DFT results

PBEsol predicts that TlInSe [C2/m] (+1% biaxial strain in the (001) plane) has an electronic density of states near the Fermi level (within about 0.2 eV) of 0.249 states/eV per atom, a strain energy of 0.269 meV/atom and a direction-averaged in-plane stress σip (positive for tension) of 0.239 GPa.

HISS predicts that WB (tungsten monoboride) [I4_1/amd, #141] (constrained to the MnB lattice) has an electronic density of states near the Fermi level (within about 0.2 eV) of 0.217 states/eV per atom.

BEEF-vdW predicts that TaPt2S4Te2 [C2/m, #12] has an electronic density of states near the Fermi level (within about 0.2 eV) of 0.631 states/eV per atom.

SOGGA11 gives CSe2 (carbon diselenide) [P6_3/mmc, #194] an electronic density of states near the Fermi level (within about 0.2 eV) of 0.579 states/eV per atom.